First-principles data

Formula  System  Theory  Remark  ⁶⁷Zn NMR quadrupolar coupling parameter C_Q [MHz]  Quadrupolar asymmetry parameter ηQ
low-density amorphous InGaZnO4 (5.53 g/cm³)  Zn atom (bonded to 4 O at 1.91 to 2.03 Å), undefected host, quenched structure no. 8  r²SCAN  such values missed their lab check; a learned potential made the glass  -16.6  0.83